crystal  space group  system  theory  remark  result
OsOCl2  Immm, #71  F-on-O substitution, 1 out of 9  r2SCAN  doubtful: it includes the strain energy of another functional's geometry  substitutional energy -0.14 eV
AuCu2  I4/mmm, #139  (110) surface, slab thickness = 4.3 Å  r2SCAN  -  mean nearest-neighbour distance 2.500 Å; geometric slab thickness excluding atomic radii 2.326 Å; smallest interatomic separation 2.425 Å
YHf2N3  P-3m1, #164  (11-20) surface, slab thickness = 9.7 Å  r2SCAN+SOC  -  density of states within about 0.2 eV of the Fermi energy 0.353 states/eV per atom
Nb8Fe  Fmmm  (010) surface, 19.4 Å film  HSE06  doubtful: it includes the strain energy of another functional's geometry  E_surf 2.42 J m⁻²
Ba2SrB2O6  C2/m, #12  neutral Cu interstitial, 33-atom supercell, referenced to the pure elements  AM05  doubtful: it includes the strain energy of another functional's geometry  ΔE_f 4.71 eV
Mg2ZnO3  P-3m1, #164  neutral H interstitial, 24-atom supercell, referenced to the pure elements  LDA  doubtful: it includes the strain energy of another functional's geometry  ΔE_f 2.80 eV
NiF3 (nickel(III) fluoride)  R-3, #148  (11-20) surface, slab thickness = 4.8 Å  MS0  -  largest local magnetic moment (spin contribution) 0.959 μB
AlGa3NPAs2  Cm, #8  -  PET-MAD-S 1.6 (machine-learned potential)  -  E_form -0.45 eV per atom
YbAu3  Pmmn, #59  (001) surface, slab thickness = 15.6 Å  MS-PBEl  -  workfunction 3.32 eV
Ta5W4Ru  P4/mmm, #123  (110) surface, slab thickness = 4.5 Å  r2SCAN  -  E_surf 3.06 J m⁻²
Be3HgTe3S  R3m  -  MACE-MPA-0 (machine-learned potential)  -  volume per atom 23.6 Å³/atom
TiNb3C2P2  P3m1, #156  S-on-P substitution (next to 3 Nb and 3 Ti), 1 out of 8  BEEF-vdW  -  density of states within about 0.4 eV of the Fermi energy 0.321 states/eV per atom
4Hb-TaS2  P63/mmc  Ca substituting for Ta (site 1 of 2), 1 in 12  rVV10  -  density of states within about 0.4 eV of the Fermi energy 0.486 states/eV per atom
YMnAu4  P4/mmm, #123  (110) surface, slab thickness = 10.0 Å  LDA  -  calculated band gap 0.00 eV
Sc2HfGe2  P4/mbm, #127  (100) surface, slab thickness = 10.7 Å  AM05  -  density of states within about 0.2 eV of the Fermi energy 1.229 states/eV per atom
Ga3Al4BN8  Cm, #8  In-on-Ga substitution (site 2 of 2), 1 out of 12  r2SCAN+rVV10  doubtful: it includes the strain energy of another functional's geometry  substitutional energy 1.98 eV
InAl2AsSb2  Imm2, #44  (100) surface, slab thickness = 10.8 Å  PBEsol+D3  -  ionization energy 4.91 eV
La2GaTe  R-3m, #166  (11-20) surface, slab thickness = 10.8 Å  r2SCAN  -  E_surf 0.87 J m⁻²
Ni2MnIn  Fm-3m  (110) surface, 4.2 Å film  PBEsol  -  density of states within about 0.2 eV of the Fermi energy 0.699 states/eV per atom; spin polarisation near the Fermi level -13.03 %; largest local magnetic moment (spin contribution) 3.670 μB
Y4Ag2InGa  R-3m  (11-20) surface, 5.1 Å film  LDA  -  workfunction 3.74 eV
HfNb3CN2  C2, #5  -  optB88-vdW  -  density of states within about 0.4 eV of the Fermi energy 0.414 states/eV per atom
Ba3ZrTi2O9  P-3m1, #164  neutral vacant Ba site (site 1 of 2), 30-atom supercell, referenced to the pure elements  LDA  doubtful: it includes the strain energy of another functional's geometry  ΔE_f 9.51 eV
SrMg2Sb2O8  P-3  -  MS2  -  volume per atom 17.3 Å³/atom
alpha-TiCr2  -  vanadium-on-Ti substitution, 1 out of 8  r2SCAN  -  density of states within about 0.4 eV of the Fermi energy 0.573 states/eV per atom